Calculated properties

formula  symmetry  experimental value  method  result
RaGe2Br6  R32  -  HSE06  theoretical band gap 1.37 eV
PdNb2O6  Immm  -  r2SCAN  net moment 0.00 μB/atom
Ga2Se3  R3m  Ga2Se3 (β, Cc): band gap 1.98 eV (300 K, electrical)  DD-r2SCANH with spin-orbit coupling  theoretical band gap 1.88 eV
NaCaBO3  P-62m  -  a learned potential, which relaxed it where DFT didn't  volume, as a learned potential alone relaxes it 12.46 Å³ per atom; formation energy, as a learned potential alone relaxes it -2.852 eV per atom; energy above rivals, as a learned potential alone relaxes it 24 meV per atom